Within DFT-PBEsol, the (001) face of MoPt2-type Pt2V (thickness t = 8.4 Å) is found to have a N(E) within ~0.2 eV of EF of 1.284 states/eV per atom.
The (010) surface of In2SbBi in P21/m (4.8 Å film) was studied in DFT-PBE (remark: doubtful), where its N(E) within ~0.2 eV of EF equals 0.217 states/eV per atom.
A thin (001)-oriented layer of vanadium disilicide (approx. thickness 10 Å, Ta instead of the outermost V) was studied in RPBE, where its N(E) within ~0.2 eV of EF equals 0.634 states/eV per atom.
Within DFT-PBE, the (001) face of ferrite (iron) (thickness t = 8.5 Å) is found to have a N(E) within ~0.2 eV of EF of 1.101 states/eV per atom, a near-EF spin polarization of -42.72 % and a maximum site-projected spin moment of 2.943 μB.